| Compound | System | Theory | Remark | E<sub>seg</sub> at the most stable site (reference: most stable site in bulk Cu, negative = bound) [eV] |
|---|---|---|---|---|
| Zn at the Σ17 (410)[001] symmetric tilt grain boundary in fcc Cu | 1.26 solute atoms per nm² | GGA-PBEsol | the same calculation in r2SCAN missed its lab check | -0.21 |